zinc-blende GaAs (F-43m), O on As's site next to Se on As's site, charge +1, spin 1/2, about Cs symmetry, nucleus: As with 4 Ga at 2.45 to 2.47 Å, 10.24 Å from the atom with the most spin | DD-PBE0 on HSE06 geometries (remark: this charge is never the stable one; the isotropic part lacks core polarization) | ⁷⁵As isotropic hfcc: 9.11 MHz | ⁷⁵As anisotropic hyperfine constant b (A∥ = a + 2b): 1.97 MHz